Calculated properties

## clean tungsten (110) surface, reaction Hf(NMe2)4 → Hf(NMe2)3* + NMe2* (Hf(NMe2)4 = tetrakis(dimethylamido)hafnium) at a full inhibitor layer of phenol (bound by phenol → C6H5O* + ½ H2; 2.7 per nm²), 10 Pa gas pressure, 1.48 nm² cell
transition-state theory on rev-vdW-DF2//r2SCAN+rVV10 results
remark: not checked against measurements; with estimated vibrations
lg(k/s⁻¹) for the reaction starting from the adsorbed state, 250 °C: -5.2